Calculated properties

We ran transition-state theory on HSE06-D3(BJ)//r2SCAN+rVV10 with a ωB97M-V cluster correction on the reaction N-H* + AlMe3 → N-AlMe2* + CH4 (first ligand exchange) on (101) surface of α-cristobalite SiO2 at a coverage of 4.9 NH2 nm⁻² (periodic cell with a 1.63 nm² cross section) (remark: r2SCAN+rVV10 missed its lab check on barriers; the surface is metastable, as it has a lower form) and found that its log10 of the rate constant (s⁻¹) for reaction from the adsorbed state at 100 °C is -5.9, its log10 of the rate constant (s⁻¹) for reaction from the adsorbed state at 200 °C is -2.2, its log10 of the rate constant (s⁻¹) for reaction from the adsorbed state at 300 °C is 0.2 and its log10 of the rate constant (s⁻¹) for reaction from the adsorbed state at 400 °C is 2.0.

We ran transition-state theory on r2SCAN+rVV10 on the etch step (*Si)2(*SiH)SnF + HF(g) + H2O(g) → (*Si)(*SiH)SnF2 + *SiH + H2O(g) (HF breaking the Sn-Si back bond, with H2O as the proton's relay; Sn in place of the reacting Si atom) on Si(100)(2×1)-H, one H atop each dimer atom (lateral cell area of 1.18 nm²) (remark: this method missed its lab check on barriers) and found that its log10 of the rate constant (s⁻¹) from the adsorbed state at 25 °C is -11.3, its log10 of the rate constant (s⁻¹) from the adsorbed state at 250 °C is -1.4 and its log10 of the rate constant (s⁻¹) from the adsorbed state at 600 °C is 3.9.